Computed values

| Formula | Space group | Functional | Result |
|---|---|---|---|
| Rb2ZnGeS4 | Fddd, #70 | r2SCAN+rVV10 | hole mass (along a) 1.7 m_e; hole mass (along b) 2.8 m_e; hole mass (along c) 14 m_e |
| ScZn2Sn2 | Cmcm, #63 | DFT-r2SCAN | interband ε2 (0.5 eV) 87; interband ε2 (0.75 eV) 60; interband ε2 (1 eV) 50; interband ε2 (1.25 eV) 44; interband ε2 (1.5 eV) 38; interband ε2 (2 eV) 33 |